Simulation summary

Formula & Space group & Case & Functional & Remark & Surface energy per unit area [J/m2] \\
\hline
half-Heusler CoGeNb (110) surface & - & 18.0 Å film & HISS & doubtful: it includes the strain energy of another functional's geometry & 2.89 \\
monoclinic Cd$_{2}$MgSTe$_{2}$ (010) surface & #8 & 4.4 Å film & DFT (r2SCAN) & - & 0.28 \\
orthorhombic Hg$_{2}$MgSe$_{3}$ (010) surface & #44 & 12.9 Å film & hybrid DFT (HSE06) & - & 0.17 \\
rhombohedral Hf$_{2}$NiPtSi$_{2}$ (11-20) surface & #160 & 8.3 Å film & DFT (LDA) & doubtful: it includes the strain energy of another functional's geometry & 2.44 \\
orthorhombic AlRu$_{6}$Ti$_{5}$ (001) surface & #71 & 19.3 Å film & PET-OMat-S (machine-learned potential) & - & 2.63 \\
ScNbB3 & Cmcm & (001) surface, 6.2 Å film & PET-MAD-S 1.6 (machine-learned potential) & - & 3.35 \\
LaPdNiGe2 & P4/nmm & (100) surface, 4.2 Å film & DFT (PBEsol) & - & 1.36 \\
orthorhombic NiSiTa (100) surface & #62 & 12.3 Å film & DFT (r2SCAN) & - & 3.14 \\
hexagonal ScTe (scandium monotelluride) & #194 & (11-20) surface plane, 8.1 Å film & DFT (r2SCAN) & - & 0.71 \\
ZrTi4Co & P4/mmm & (110) surface, 8.3 Å film & SevenNet-l3i5 (machine-learned potential) & - & 1.24 \\
β-diniobium carbide (10-10) surface & #162 & 15.6 Å film & rev-vdW-DF2 & doubtful: it includes the strain energy of another functional's geometry & 3.28 \\
orthorhombic AgAu$_{2}$ (100) surface & #62 & 5.8 Å film & MACE-MPA-0 (machine-learned potential) & - & 0.84 \\